rev-vdW-DF2 run on Hg₃ZnTe₄ [#38] finished: formation energy = -0.15 eV/atom
DFT-LDA run on ScPt₆In [#123] finished: formation energy = -0.75 eV/atom
LAK run on Ge₄SiC₃ [#156] (remark: doubtful: it includes the strain energy of another functional's geometry) finished: formation energy = 0.48 eV/atom
HSE06 hybrid DFT run on NbRuMo₄ [#35] finished: formation energy = 0.03 eV/atom